Calculations on strontium lithium titanium selenide (Sr2Li2TiSe5) in No. 12 with DFT-r2SCAN (remark: doubtful) yield a me* of 0.67 m_0.

With DFT-PBEsol, we obtain for GaAl6P4As3 in No. 160 a me* of 0.32 m_0.

With rVV10, we obtain for C2As4O4Se3 in No. 15 a me* of 1.45 m_0.

With DFT-r2SCAN, we obtain for Cd4OS3 in No. 31 (uniaxially strained by -1.5% along [100]) a me* of 0.14 m_0.

Calculations on cinnabar-type mercury(II) selenide (+1.2% shear deformation between [11-20] and [1-100]) with rev-vdW-DF2 yield a me* of 1.21 m_0. When unstrained HgSe (F-43m) is measured, the electron mass is 0.03 m_e (density-of-states).

With DFT-r2SCAN, we obtain for titanium platinum indium antimonide (Ti2Pt2InSb) in No. 122 (under biaxial strain of +2.4% in the (001) plane) (remark: doubtful) a me* of 0.68 m_0.

Calculations on cesium tantalum hydride (CsTaH6) in No. 148 with DFT-PBEsol (remark: doubtful) yield a me* of 5.96 m_0.

Calculations on HfO2 in P42/nmc with DFT-r2SCAN yield a me* of 0.88 m_0.

With OFR2, we obtain for GaAl7P2As6 in No. 6 (remark: doubtful) a me* of 0.34 m_0.

Calculations on delafossite copper(I) gallium oxide in No. 166 with GLLB-SC yield a me* of 0.44 m_0.

Calculations on Cs2PbF2Cl4 in No. 139 with DFT-r2SCAN yield a me* of 0.72 m_0.

With DFT-r2SCAN, we obtain for SrGaSiH in No. 156 (ε_biax = +2.4% in the (10-10) plane, all other strains zero) (remark: doubtful: two programs disagree under PBEsol) a me* of 0.26 m_0.

Calculations on Al2CS in No. 122 with DFT-HSE06 yield a me* of 0.31 m_0.

With r2SCAN+D4, we obtain for demicheleite-(I) (bismuth thioiodide) a me* of 0.36 m_0.

Calculations on MgK2SiSe4 in No. 121 with DFT-r2SCAN yield a me* of 0.30 m_0.

Calculations on Al3BP4 in R3m with revTPSS yield a me* of 0.35 m_0.

Calculations on SbAlBr6 in No. 12 with HSE06+D3 yield a me* of 2.30 m_0.

Calculations on C8H12N4 in No. 2 (uniaxially strained by -2.4% along [001]) with rVV10 yield a me* of 3.15 m_0.

Calculations on ZnCN2 in P63/mmc with TASK yield a me* of 0.49 m_0.

Calculations on ordered Zr0.75Ti0.25O2 in No. 215 with DFT-HSE06 (remark: doubtful) yield a me* of 2.50 m_0.

With DFT-r2SCAN, we obtain for Ba3Sb2P in No. 189 a me* of 0.19 m_0.

With DFT-r2SCAN, we obtain for lead cadmium selenide (PbCd4Se5) in No. 44 a me* of 0.65 m_0.

With DFT-PBEsol, we obtain for K2MgGeS4 in I-42m a me* of 0.66 m_0.

Calculations on Zr4SnS7Se3 in P3m1 with r2SCAN+D3(BJ) yield a me* of 0.55 m_0.

With DFT-r2SCAN, we obtain for beta-Zn2V2O7 in C2/m (-1.5% biaxial strain in the (001) plane) a me* of 1.43 m_0.

Calculations on C3H5NTe2 in P-1 (at 1 GPa) with r2SCAN+D3(BJ) yield a me* of 1.05 m_0.

Calculations on KVCl6 in F-43m with DFT-PBEsol (remark: doubtful) yield a me* of 1.53 m_0.

With HLE16, we obtain for carbon bisulfide in No. 64 (P = 3 GPa) a me* of 1.31 m_0.

Calculations on SiCl2F3At in No. 64 (P = 0.5 GPa) with HSE06+D3 (remark: doubtful: the cell isn't fully relaxed) yield a me* of 1.19 m_0.

With r2SCAN+D3(BJ), we obtain for ordered In0.75Ga0.25Se in No. 156 (uniaxially strained by -0.8% along [11-20]) a me* of 0.13 m_0.

With LDA+SOC, we obtain for krypton in No. 225 (P = 4 GPa) a me* of 0.36 m_0. Experiment gives Kr (solid, Fm-3m) at ambient pressure an electron mass of 0.5 m_e (from Wannier series of methyl iodide impurity, impurity absorption spectra).

With HSE06+D3, we obtain for C4H5BrClN3 in No. 2 (under biaxial strain of +3% in the (001) plane) a me* of 3.23 m_0.